We ran r2SCAN on HSE06 geometries on Fe on Ga's site next to In on Ga's site in wurtzite GaN (P63mc) (charge 0, spin 5/2, about Cs symmetry, nucleus: Ga with 4 N at 1.93 to 1.96 Å, 3.22 Å from the atom with the most spin, mean of 2 alike) and found that its ⁶⁹Ga nuclear quadrupole coupling eQV_zz/h is -3.96 MHz and its integrated spin magnetization in the atom's Voronoi volume is 0.012 electrons.
We ran HSE06 hybrid DFT on the Mg_Ga–Fe_Ga complex in beta-gallium sesquioxide (C2/m) (charge -1, spin 5/2, on the Ga site with 6 O at a mean 2.00 Å and the Ga site with 6 O at a mean 2.00 Å, about C1 symmetry, nucleus: Ga with 4 O at 1.81 to 1.87 Å, 3.26 Å from the atom with the most spin) and found that its ⁶⁹Ga nuclear quadrupole coupling eQV_zz/h is -17.6 MHz, its electric field gradient asymmetry parameter is 0.79, its integrated spin magnetization in the atom's Voronoi volume is 0.009 electrons, its s-orbital spin population in the atom's PAW sphere is 0.003 electrons, its l = 1 component of the spin population in the atom's PAW sphere is 0.005 electrons and its d-projected spin magnetization within the atom's PAW sphere is 0.004 electrons.